{"formula": "gas-phase dissociative ionization e⁻ + SbCl3(PMe3) → SbCl2(PMe3) + Cl⁺ + 2 e⁻", "xc": "r²SCAN-D4//ωB97X-D3(BJ)", "remark": "not checked against measurements", "thermochemical threshold energy at 0 K [eV]": 16.38}
{"formula": "the gas-phase dissociative electron attachment e⁻ + Hf(OMe)4(OMe2) → Hf(OMe)3(OMe2) + OCH3⁻", "xc": "r²SCAN-D4//ωB97X-D3(BJ)", "remark": "not checked against measurements", "thermochemical threshold energy at 0 K [eV]": 3.51}
{"formula": "the gas-phase dissociative electron attachment e⁻ + WCl5(py) → WCl5⁻ + pyridine", "case": "py: pyridine", "xc": "r²SCAN-D4//ωB97X-D3(BJ)", "remark": "not checked against measurements", "thermochemical threshold energy at 0 K [eV]": -1.84}
{"formula": "gas-phase dissociative ionization e⁻ + Ge(hmds)2 → Ge(hmds) + hmds⁺ (rearranged) + 2 e⁻", "case": "hmds: bis(trimethylsilyl)amido", "xc": "PBE0-D3(BJ)//ωB97X-D3(BJ)", "remark": "not checked against measurements", "thermochemical threshold energy at 0 K [eV]": 9.09}